- a-InGaZnO4 at a low density of 5.53 g/cm³, In atom (bonded to 6 O; 3.46 Å from the defect) at interstitial H (charge +1; as a hydroxyl; nearest metals Ga at 2.4 Å, Ga at 2.5 Å, In at 2.7 Å, Ga at 2.8 Å and In at 3.5 Å): r²SCAN (remark: not checked against measurements; a learned potential made the glass; without the cell's charged background, about 0.2 eV higher per unit of positive charge; with the core hole its sign may differ) In 1s BE shift (initial state only) vs. mean In BE of the defect-free film 0.04 eV, initial-state indium 1s core-electron binding energy minus that of the same atom without the defect 0.25 eV
- bare Cu(111), O atom (bonded to N) of intact adsorbed NO, coverage 1.14 per nm²: PBEsol ΔSCF on r2SCAN+rVV10 geometries O 1s core-level binding energy relative to E_F (calibrated against one experimental peak) 530.74 eV